HfTiN in No. 65, V(Ti) (q = 0) center, periodic cell with 24 atoms by PBE => density of states within about 0.4 eV of the Fermi level 0.553 states/eV per atom
Sc₄PdPt₃Sb₄ in No. 215 by PBE (remark: doubtful: it includes the strain energy of another functional's geometry) => energy of mixing from ScPdSb and ScPtSb in the F-43m structure 0.862 meV/atom
GeSn₂S₃Se₃ in No. 8 by LDA => computed smallest direct gap 0.493 eV
Mg₂AsI in No. 160, (112̄0) surface plane, 4.4 Å thick by PBEsol => computed band gap 1.9 eV
ordered Cd₀.₇₅Zn₀.₂₅Te₀.₅S₀.₅ in No. 35 by PBEsol+U => mean electron mass 0.07 m_e
ordered Sn₀.₁₂₅Si₀.₃₇₅Ge₀.₅ in No. 24, V(Ge) (q = 0) center (next to 2 Si and 2 Sn), 32-atom simulation cell, with respect to the elemental phases by LDA (remark: doubtful: it includes the strain energy of another functional's geometry) => defect formation energy 2.6 eV
ordered Sn₀.₂₅Si₀.₂₅Ge₀.₅ in No. 160, (112̄0) surface plane, 6.3 Å slab, dangling bonds saturated with H by PBE => computed smallest direct gap 1.438 eV
ordered Sn₀.₅Si₀.₅O₂ in No. 4 by PBEsol => lattice constant a 5.328 Å, lattice constant b 4.237 Å, lattice constant c 7.808 Å, β of the conventional cell 90.08 °
In₂AuSb₃ in No. 44, (010) surface plane, 14.0 Å thick by r2SCAN+rVV10 => surface energy 0.5 J/m2
Sc3CuRu2 in P-3m1 by PBE => energy of formation -0.5 eV/atom
ordered Sc₀.₄In₀.₄Al₀.₂N in No. 44, (010) surface plane, 9.1 Å thick by optB88-vdW => ionization energy 4.5 eV
GaAl5P6 in Pmm2 by LDA (remark: doubtful: it includes the strain energy of another functional's geometry) => energy of formation -0.6 eV/atom
TiMoC2 in R-3m by r²SCAN => lattice constant a 3.055 Å, lattice constant c 15.15 Å
W2TiVO8 in Cmmm, (010) surface, 6.9 Å film by PBE (remark: doubtful) => work function 5.7 eV
Ti₃CrMo₂N₆ in No. 174 by PET-OMat-S (machine-learned potential) => energy of formation -0.9 eV/atom
ZrSiO4 in I41/amd, (110) surface, 7.1 Å film by SevenNet-0 (machine-learned potential) => surface energy 1.1 J/m2
Mg₃ZnCd₂S₃Se₃ in No. 157 by PBEsol => density 3.958 g/cm³, mean distance to the nearest neighbour 2.444 Å, lattice constant a 7.128 Å, lattice constant c 6.640 Å, mean distance from Cd to its 4 nearest neighbours 2.593 Å, mean distance from Zn to its 4 nearest neighbours 2.401 Å
Ba3Ge2 in P43212 by PBE (remark: doubtful: it includes the strain energy of another functional's geometry) => energy of formation -0.5 eV/atom
β-disilver selenide, S(Se) center, sublattice concentration 1/8 by B3LYP (remark: doubtful) => computed widest gap near the Fermi level 0.521 eV, computed gap between filled and empty levels 0.521 eV; vs experimental value: undoped Ag2Se (P212121): band gap 0.08 eV (293 K)
CoAuSi₂ in No. 31, (010) surface plane, 16.4 Å thick by PBE => surface energy 1.1 J/m2
anti-CdI2-type dititanium monoxide, (101̄0) surface plane, 15.5 Å thick by PBE => mean distance to the nearest neighbour 2.100 Å, distance between the film's outermost nuclei 14.18 Å, shortest distance between two atoms 1.999 Å
Ga₄Al₃As₇ in No. 8, Hg(Ga) center (site 3 of 4), sublattice concentration 1/12 by PBEsol => computed widest gap near the Fermi level 0.429 eV, computed gap between filled and empty levels 0.000 eV
2H-WTe2 in P63/mmc, sheet, 4 layers by rev-vdW-DF2 => mean distance to the nearest neighbour 2.733 Å, height between the outermost atoms 24.86 Å, mean spacing of the layers 7.077 Å
CoPd in No. 187 by MEAM (force field) => volume 13 Å³/atom